Calculated properties

SrLuCuTe3 (Cmcm) / PBE / magnetic moment: 0.00 μB per atom